{"compound": "tetragonal W3Ta2Si10", "space_group": "I4/mmm", "method": "optB88-vdW", "V/N [A^3/atom]": 14.2}
{"compound": "AlB2-type thorium disilicide(10-11)", "method": "r2SCAN meta-GGA", "electron work function [eV]": 3.78}